First-principles data

crystal	symmetry	case	method	remark	result
MgYCu	P-62m	Lu substituting for Y, 16.7% Lu	r²SCAN	-	lattice constant a 7.443 Å; lattice constant c 3.955 Å; mean distance from the doped site to its 11 nearest neighbours 3.141 Å; change in volume per atom -1.013 %
NaLi2InF6	R3, no. 146	Pb incorporated on the Li sublattice (PbLi) (site 1 of 2), 1 in 8	r²SCAN	-	substitution energy 5.3 eV
PdAu3Al	C2/m, no. 12	neutral Au self-interstitial (Au_i), 30-atom cell	OFR2	-	density of states within about 0.4 eV of the Fermi level 0.303 states/eV per atom
K4InCl5	I4/m, no. 87	-	SCAN+rVV10	-	mean electron effective mass 0.65 m_e
CrPt6Ga	P4/mmm, no. 123	Al incorporated on the Ga sublattice (AlGa), 1 in 4	r²SCAN	-	substitution energy -1.1 eV
monoclinic boron disulfide	P21/c, #14	zinc substitutional on boron (site 2 of 2), 1 in 8	PBEsol+D3	doubtful: it includes the strain energy of another functional's geometry	substitution energy 1.3 eV
Sr2PdAg	Fm-3m, no. 225	-	GGA-PBEsol	-	formation energy -0.4 eV/atom
Sc2Rh5B2Si	P4/mbm, no. 127	Bi incorporated on the Si sublattice (BiSi), 1 in 4	r²SCAN+SOC	-	density of states within about 0.4 eV of the Fermi level 0.250 states/eV per atom